compound	space group	functional	result
Fe2TaB4	Immm, no. 71	r2SCAN meta-GGA	total magnetic moment per atom 0.35 μB per atom
BaCdSn2O6	R32	LC-ωPBE	theoretical minimum direct band gap 7.987 eV